crystal, space group, functional, remark, net magnetic moment μ [μB per atom]
BaSrCeO4, Pmc21, r²SCAN, -, 0.0
Nb2V3Ge, P63/mmc, r²SCAN, -, 0.0
SnSb2, P4/mmm, r2SCAN+rVV10, -, 0.0
dititanium trioxide (Ti2O3), C2/c, r2SCAN+U, the magnetic order is undecided, 0.0
VBe2C2, P63/mmc, r²SCAN, the magnetic order is undecided, 0.2
V3O3Cl2F, I4/m, r2SCAN+U, the magnetic order is undecided, 0.2
CaOs3PdSb12, R-3, r²SCAN, -, 0.0
germanium(II) telluride (GeTe), P63mc, r2SCAN+rVV10, -, 0.0